DFT results

1. Li2HgZnI4 (I-42m): DFT (r2SCAN) ΔH_f -0.86 eV atom⁻¹
2. BaNi2Fe2N4 (P-1): DFT (r2SCAN) magnetic moment 0.30 Bohr magnetons per atom
3. K4MnFe3O8 (P-4): hybrid DFT (HSE06) maximum atomic magnetic moment μ_max 3.74 μ_B, net magnetization 0.05 T, E(lowest non-FM order) − E(FM) -227 meV per magnetic atom
4. SrMnGeO5 (Pnnm): r2SCAN+U maximum atomic magnetic moment μ_max 2.52 μ_B, net magnetization 0.00 T, E(lowest non-FM order) − E(FM) -24 meV per magnetic atom
5. K3Na2Sr3Nb4Mo4O24 (C2): DFT (r2SCAN) bulk modulus B_0 187 GPa
6. MgBe7S8 (C2): DFT (r2SCAN) density 2.33 g/cm3, decomposition energy ΔE_d (compound minus competing phases) 39 meV/atom, cohesive energy per atom 4.49 eV atom⁻¹
7. Mg6Mo2O9 (C2/m): r2SCAN+U calculated E_g^dir 3.60 eV
8. Y3AlSb4 (R3m): r2SCAN+rVV10 cell volume per atom 29.7 Å3/atom
9. Ti4Al2N (P-3m1), (01-11) surface plane: DFT (r2SCAN) surface energy per unit area 1.79 J/m2
10. Ni3TiO5 (P3): r2SCAN+U ΔH_f -1.87 eV atom⁻¹
11. ζ-Ta4C3 (R-3m): the RPA on formation and cohesion (on r2SCAN's orbitals) formation energy in the random phase approximation -0.75 eV atom⁻¹, E_coh (RPA) 8.40 eV atom⁻¹
12. ilmenite-type NaNbO3 (R-3): DFT (r2SCAN) magnetic moment 0.00 Bohr magnetons per atom